[r2SCAN+rVV10] hexagonal SnNiMn in #194, (11-20)-oriented surface, 6.5 Å film: net magnetic moment = 1.42 μB per atom
[HSE06] MnS2 in P63mc, sheet, 1 layer: net magnetic moment = 1.00 μB per atom
[SOGGA] CrPd8 in I4/mmm (remark: not the ground state): net magnetic moment = 0.25 μB per atom
[HSE06] hexagonal InNi3 in #194, (0001)-oriented surface, 6.2 Å film: net magnetic moment = 0.47 μB per atom
[PBEsol] tetragonal Co3Ta in #139, (100)-oriented surface, 9.0 Å film: net magnetic moment = 0.55 μB per atom
[r2SCAN] tetragonal Mn2BaPAs in #107, (100)-oriented surface, 3.8 Å film: net magnetic moment = 1.33 μB per atom
[PBEsol+SOC] MnZrS3 in P21/m, (100) surface, 13.9 Å film: net magnetic moment = 0.91 μB per atom
[HSE12s] rhombohedral neptunyl(VI) fluoride in #166, 2D sheet, 1 layer: net magnetic moment = 0.20 μB per atom
[r2SCAN] Sc4FeCo3 in I4/mmm, (100) surface, 10.8 Å film: net magnetic moment = 0.33 μB per atom
[BEEF-vdW] FeCoNi3 in Cmcm, (001) surface, 6.9 Å film: net magnetic moment = 1.31 μB per atom
[r2SCAN] tetragonal Bi2Fe in #140, (101)-oriented surface, 8.7 Å film: net magnetic moment = 0.88 μB per atom
[LDA] Mn2IrN in P-6m2, (11-20) surface, 4.0 Å film: net magnetic moment = 1.42 μB per atom
[r2SCAN] monoclinic IrTi2O5 in #12, (001)-oriented surface, 9.7 Å film: net magnetic moment = 0.12 μB per atom
[r2SCAN] Co7Rh in Imm2: net magnetic moment = 1.68 μB per atom
[HISS] hexagonal cesium manganese tribromide in #194 (remark: not the ground state): net magnetic moment = 1.00 μB per atom
[PBEsol] tetragonal USiS in #129: net magnetic moment = 0.55 μB per atom
[PBEsol] tetragonal Ni5Pt in #123, (110)-oriented surface, 7.3 Å film: net magnetic moment = 0.60 μB per atom
[r2SCAN] CoPd3Ni4 in I4/mmm, (100) surface, 7.4 Å film: net magnetic moment = 0.81 μB per atom
[r2SCAN] monoclinic SnVSSe3 in #6, 2D sheet, 1 layer: net magnetic moment = 0.18 μB per atom
[WC] orthorhombic TaZrCrC3 in #44, (010)-oriented surface, 4.5 Å film: net magnetic moment = 0.37 μB per atom
[HSEsol] tetragonal plutonium(III) oxybromide in #129, (100)-oriented surface, 10.1 Å film: net magnetic moment = 1.67 μB per atom
[LDA] monoclinic VZr2Te6 in #12: net magnetic moment = 0.16 μB per atom
[PBEsol] tetragonal PtCoSr2O6 in #87, (100)-oriented surface, 10.5 Å film: net magnetic moment = 0.30 μB per atom
[LDA] Co4Fe3, slab cut parallel to the (001) plane, about 10 Å thick ({100} on the underlying cubic axes), with Pd for the outermost Co: net magnetic moment = 1.77 μB per atom
[HSEsol] orthorhombic VTiO4 in #20, (110)-oriented surface, 9.2 Å film: net magnetic moment = 0.17 μB per atom
[MGGAC] monoclinic Pd2Co5 in #12, (100)-oriented surface, 8.4 Å film: net magnetic moment = 1.48 μB per atom
[PBEsol] tetragonal Al4CuCo2Ru in #139, (100)-oriented surface, 9.8 Å film: net magnetic moment = 0.09 μB per atom
[HSE06] monoclinic MnAsSe in #14: net magnetic moment = 0.58 μB per atom
[PBEsol] cubic NiAgRb2F6 in #225: net magnetic moment = 0.10 μB per atom
[SOGGA] NiPd3, slab cut parallel to the (0001) plane, about 9 Å thick, with Co for the outermost Pd: net magnetic moment = 1.00 μB per atom
[PBEsol] tetragonal praseodymium tetraboride in #127, (100)-oriented surface, 7.1 Å film: net magnetic moment = 0.40 μB per atom
[vdW-DF-cx] tetragonal Pt2Co in #139, (100)-oriented surface, 5.4 Å film: net magnetic moment = 0.91 μB per atom